| crystal | space group | theory | mean atomic volume [Å³/atom] |
|---|---|---|---|
| BaCa$_{3}$Ti$_{4}$O$_{12}$ | Im$\bar{3}$m, no. 229 | GGA-PBE | 12 |